DFT (r2SCAN) predicts that W₂S₅O [C2/m] has a G_VRH of 14.46 GPa, a modulus of elasticity (Hill average) of 37.11 GPa, a Poisson's ratio from the Hill-averaged bulk and shear moduli of 0.283, a polycrystalline longitudinal sound velocity of 3.379 km/s, a polycrystalline transverse sound velocity of 1.859 km/s and a Debye temperature from elastic constants of 205.7 K.

HSEsol gives the (010) surface plane of Pd₂B [Pnnm] (7.6 Å film) (remark: doubtful) a density of states within about 0.2 eV of the Fermi energy of 0.223 states/eV per atom.